r2SCAN+rVV10 with HSE06 band edges predicts that magnesium incorporated on the sodium sublattice in rubidium sodium sulfide (RbNaS) in P4/nmm, #129 (remark: further charges may be stable) has a transition level above valence band (+1/0) of 3.39 eV and a transition level below conduction band (+1/0) of 0.08 eV. HSE predicts that nitrogen incorporated on the oxygen sublattice in barium scandium aluminum oxide (Ba₆Sc₂Al₄O₁₅) in P2/c, #13 (2e site (0, 0.72, 0.25)) has a transition level above valence band (0/-1) of 2.19 eV and a transition level below conduction band (0/-1) of 3.19 eV. HSE gives an oxygen vacancy in yttrium bismuth oxide (YBiO₃) in Pnma, #62 (Wyckoff position 8d at (0.18, 0.57, 0.66)) (remark: further charges may be stable) a transition level above valence band (+2/0) of 2.06 eV and a transition level below conduction band (+2/0) of 1.89 eV. PBE0 predicts that La on Hf's site next to Sr on Hf's site in HfZrO4 in Pc (an ordered alloy) (remark: the host may rearrange around La_Hf–Sr_Hf(+2); the host may rearrange around La_Hf–Sr_Hf(+1)) has a transition level above valence band (+2/+1) of 0.84 eV.